## HfNZr (100) (Pmn21, #31), film thickness 4.9 Å
PBEsol results
surface energy γ: 2.5 J/m2

## GaTi2 (P63/mmc, #194)
PBEsol results
unit-cell parameter a: 4.474 Å
length of lattice vector c: 5.385 Å
density ρ: 5.887 g/cc
mean NN distance: 2.620 Å
minimum atomic pair distance r_min: 2.583 Å
observed: a = 4.514 Å (B8_2 (Ni2In type))

## InAlO3 (R3m), (11-20) surface, 8.1 Å film
r2SCAN results
calculated direct band gap: 2.095 eV

## Si3GeO8 (C2), B substituting for Si (site 1 of 2), 1 in 12
PBEsol results
calculated largest energy gap near the Fermi level: 4.428 eV
calculated gap between the highest occupied and lowest unoccupied levels: 0.107 eV

## C2SiTa (P3m1, #156)
rVV10 results
density of electronic states g(E) within roughly 0.4 eV on either side of the Fermi level: 0.357 states/eV per atom

## trigonal Te (0001) (P3121, #152), film thickness 7.9 Å
PBEsol results
work function: 4.7 eV
observed: Te (A8, P3121): work function 4.73 eV (thermionic)

## BiVP2Br2 (Pm), sheet, 1 layer
PBE+D3(BJ) results
mean NN distance: 2.491 Å
thickness excluding van der Waals radii: 3.188 Å
unit-cell parameter a: 3.700 Å
lattice constant b: 6.750 Å

## Cu3IrPt2 (P3m1, #156)
PBE results
unit-cell parameter a: 2.709 Å
length of lattice vector c: 13.15 Å

## N4Nb3Ta (Pmm2, #25), neutral Ta_{Nb} defect (site 1 of 3), relative to the pure elements, supercell of 32 atoms
RPBE results
remark: doubtful: it includes the strain energy of another functional's geometry
energy of formation: 0.0 eV

## O1-CoO2
PBE+D3(BJ) results
remark: doubtful: the pseudopotential, basis or grid may have caused an error
net magnetic moment μ: 0.3 μ_B/atom

## AgLaO8W2 (C2/m, #12)
vdW-DF-cx results
ΔHf: -2.4 eV per atom

## FeNi2 (001) (P2/m, #10), film thickness 18.1 Å
r2SCAN results
work function: 5.0 eV